Simulation summary

Ta3Nb5C4N4 (Cm), P substituting for N (site 4 of 4), 1 in 12
functional: MACE-MPA-0 (machine-learned potential)
substitution energy: 1.39 eV

orthorhombic Sn2Al2La3(010) surface (No. 71), d_slab = 4.6 Å
functional: HSE06 hybrid DFT
calculated band gap: 0.00 eV

trigonal TlLaI (No. 164), sheet, 1L
functional: r2SCAN+D3(BJ)
cleavage energy: 0.21 J/m²

tetragonal Rh2LaSi2N (No. 139), O atom occupying a N lattice site (O_{N}), substitution level 1/5
functional: r2SCAN meta-GGA
substitution energy: -1.93 eV

rhombohedral SnPd2Ti2 (No. 166)
functional: vdW-DF
density of states within about 0.2 eV of the Fermi level: 0.786 states/eV per atom
spin polarisation near the Fermi level: 52.05 %
largest spin moment on one atom: 0.806 μB

trigonal PtAs (No. 164), Cu atom occupying a Pt lattice site (Cu_{Pt}), substitution level 1/18
functional: HSE12s
density of states within about 0.4 eV of the Fermi level: 0.324 states/eV per atom

monoclinic HfScTe4 (No. 10), Zr atom occupying a Hf lattice site (Zr_{Hf}), substitution level 1/4
functional: r2SCAN+SOC
remark: doubtful: it includes the strain energy of another functional's geometry
substitution energy: -0.18 eV

cubic GaPd2Mg(110) surface (No. 225), d_slab = 6.5 Å
functional: r2SCAN meta-GGA
density of states within about 0.2 eV of the Fermi level: 0.379 states/eV per atom